Calculations on gaseous CuMe2 (name: dimethylcopper) with r2SCAN-D4//ωB97X-D3(BJ) (remark: not checked against measurements; the double hybrid and the other functionals disagree) yield an EA_v of 1.07 eV, an adiabatic electron affinity of 2.02 eV and a VDE of the anion of 2.50 eV. Calculations on gaseous HfS (name: hafnium monosulfide) with CCSD(T)//ωB97X-D3(BJ) (remark: not checked against measurements; includes a large, rough spin-orbit shift) yield an EA_v of 1.04 eV, an adiabatic electron affinity of 1.17 eV and a VDE of the anion of 1.25 eV. With CCSD(T)//ωB97X-D3(BJ), we obtain for gaseous IrF5 (name: iridium pentafluoride) (remark: not checked against measurements) an EA_v of 4.58 eV, an adiabatic electron affinity of 5.05 eV and a VDE of the anion of 5.30 eV. Calculations on gaseous CoHF (name: fluorohydridocobalt) with B2GP-PLYP-D3(BJ)//ωB97X-D3(BJ) (remark: not checked against measurements; spin-contaminated) yield an EA_v of 1.36 eV, an adiabatic electron affinity of 1.43 eV and a VDE of the anion of 1.48 eV.